DFT results

Compound & System & Functional & Maximum integrated Hirshfeld spin density on one terminal H atom directly bound to the central Si & Hirshfeld spin population on the disilylamido ligand \\
\hline
gaseous SiH3(NSi2H6)⁺ & doublet, cation of: trisilylamine (TSA) & ωB97X-D3(BJ) & 0.03 & 0.89 \\